Calculated properties

RuRhCuSi (F-43m, #216); HSE06; theoretical band gap: 0.00 eV